Computed values

formula  case  method  remark  piezoelectric charge coefficient (d33) [pm/V]  piezoelectric charge coefficient (d31) [pm/V]  piezoelectric charge coefficient (d32) [pm/V]  piezoelectric charge coefficient (d15) [pm/V]  piezoelectric charge coefficient (d24) [pm/V]  piezoelectric strain coefficient d33,f of a laterally clamped film, along c [pm/V]
polar orthorhombic HfO₂ whose cation sites are 3.12% Y and 3.12% Gd, with 1.56% of the O sites vacant to compensate  unstressed, one Hf₃₀YGdO₆₃ special quasi-random structure, single-domain, long axis labelled 1, positive 3 along the polarization relative to the fluorite parent phase  DFT-r2SCAN  not checked against measurements  -1.7  -3.3  -1.9  -3.3  6.4  -3.27